Simulation summary

Calculations on Zr5Al in P-62m, No. 189 with DFT (r2SCAN) yield a density ρ of 6.046 g/cc, a mean nearest-neighbour distance of 3.072 Å, an a-axis length of 5.496 Å, a cell parameter along the c axis of 5.072 Å and an average distance from Zr to its 12 nearest neighbors of 3.157 Å. Calculations on molybdenum on the iron site (Mo_Fe) (next to 2 Fe and 6 Si) in Fe2Si (diiron silicide) in P-3m1, No. 164 (1 in 24) with DFT (r2SCAN) (remark: doubtful: the cells may be in different spin or electronic states, so their differences needn't come from the stated change) yield an a-axis length of 3.986 Å, a cell parameter along the c axis of 4.927 Å, an average bond length at the dopant site (8 nearest neighbors) of 2.542 Å and a volumetric strain based on volume per atom of 6.416 %. With hybrid DFT (HSE06), we obtain for MgZnSe2 in Pm a calculated band gap Eg of 2.94 eV. Calculations on chlorine on the sulfur site (Cl_S) (site 5 of 8) in TaNb2WS8 in R3m, No. 160 (1 in 24) with r²SCAN+D3(BJ) yield a density of states within about 0.4 eV of the Fermi energy of 0.487 states/eV per atom.